Calculated properties

Cd3ZnS4 (space group P-43m) / PET-OMAD-S (machine-learned potential) / volume: 23 Å³ per atom
In6Au2AgNi3 (space group R-3), +4.5% (0001) biaxial strain / HSE06 / volume: 21 Å³ per atom
PdRb2F3Br (space group Amm2) / r2SCAN / lowest optical phonon at the zone centre (negative if imaginary): 45.35 cm⁻¹
SrPb4Se2S3 (space group Immm) / PBEsol / lowest optical phonon at the zone centre (negative if imaginary): 31.99 cm⁻¹
Al6N2PAs3 (space group P3m1) / MACE-MPA-0 (machine-learned potential) / lowest optical phonon at the zone centre (negative if imaginary): 47.91 cm⁻¹
Ni3Ti2ZrSi3 (space group P3m1) / LC-ωPBE / calculated band gap: 4.9 eV
Sn2As2Te5 (space group P-3m1) / LDA / calculated smallest direct gap: 0.197 eV
RhHfP (space group F-43m) / LDA / lowest optical phonon at the zone centre (negative if imaginary): 218.1 cm⁻¹ / birefringence (extraordinary less ordinary index): 0.000
Au2Pd3Sr (space group P6/mmm) / r2SCAN / lattice constant a: 5.520 Å / lattice constant c: 4.471 Å / density: 11.27 g/cm³ / mean distance to the nearest neighbour: 2.819 Å
ZnPt2Y (space group P4/mmm) / MS2 / volume: 17 Å³ per atom
Ag2MgSiSe4 (space group I-4) / PBEsol (remark: doubtful: two programs disagree under PBEsol) / mean lattice thermal conductivity at 300 K: 0.592 W/(m K) / lattice thermal conductivity along the c axis at 300 K: 0.577 W/(m K) / mean lattice thermal conductivity at 300 K with a single isotope of each element: 0.595 W/(m K)
indium(III) antimonide, +1% uniaxial deformation along [110] / r2SCAN / energy relative to the unstrained cell: 0.590 meV/atom / uniaxial stress, positive in tension: 0.551 GPa
AlPOS3 (space group P1) / r2SCAN (remark: doubtful: two programs disagree under PBEsol) / hole mass (harmonic mean over directions): 1.519 m_e
GaSb (space group Fm-3m) / RPA@r2SCAN / energy relative to the zinc blende structure: 269.2 meV/atom
CuZn2 (space group P4/nmm) / PBEsol / density of states within about 0.2 eV of the Fermi level: 0.214 states/eV per atom
InPdLaSr (space group F-43m) / r2SCAN+SOC / calculated band gap: 0.0 eV